Crystal  System  Method  Remark  Result
pristine TiN(100)  reaction C2H5S* → C2H4 + S* + H* at a full inhibitor layer of ethanethiol (bound by EtSH → C2H5S* + ½ H2; 5.0 per nm²), slab cell with a surface area of 1.78 nm²  RPBE//r2SCAN+rVV10  r2SCAN+rVV10 missed its lab check on layers' densities and losses  activation energy 2.77 eV; energy of reaction to the adsorbed products 2.44 eV; reaction energy with products at infinite separation 1.32 eV; desorption energy of the gaseous by-product -1.12 eV
bare Ru(0001)  reaction C5H9O2* + H2 → tBuCOOH + H* at a full inhibitor layer of pivalic acid (bound by tBuCOOH → C5H9O2* + ½ H2; 3.8 per nm²), 1.57 nm² cell  optB88-vdW//r2SCAN+rVV10  r2SCAN+rVV10 missed its lab check on layers' densities and losses; a bond of the adsorbed molecule is much longer than in the gas  activation energy from the adsorbed state 0.68 eV
clean copper (111) surface  reaction Mo(PhEt)2 → Mo(PhEt)* + PhEt* (Mo(PhEt)2 = bis(ethylbenzene)molybdenum), slab cell with a surface area of 1.48 nm²  optB88-vdW//r2SCAN+rVV10  r2SCAN+rVV10 missed its lab check on barriers; crowded by its periodic images; the adsorbed molecule is an ion; the path was followed in a higher electronic state; the saddle covers only part of the step  activation energy from the adsorbed state 1.56 eV
amorphous Si3N4 with 4.3 NH2 and 4.3 NH per nm²  reaction N-H* + HfCp(NMe2)3 → N-Hf(NMe2)3* + CpH (HfCp(NMe2)3 = (cyclopentadienyl)tris(dimethylamido)hafnium), 1.16 nm² cell  ωB97M-V//r2SCAN+rVV10  r2SCAN+rVV10 missed its lab check on barriers; a lower, reacted state exists; crowded by its periodic images; its edge-sharing tetrahedra may be unusually reactive; one patch of a glass that a learned potential made; the slab has a lower form  activation energy from the adsorbed state 1.61 eV